Within r2SCAN, near-interfacial V_O defect with one H atom added, a-HfO2 on a-In3GaZn2O8 (a-HfO2 side of interface 1, d = 2.0 Å) (remark: one site in one model; one charge is only metastable; the passivant doesn't stay bonded at the defect; its depth differs with its charge; the same calculation in HSE06 missed its lab check) is found to have a (+3/+1) charge transition level above the VBM of amorphous In3GaZn2O8 of 1.84 eV.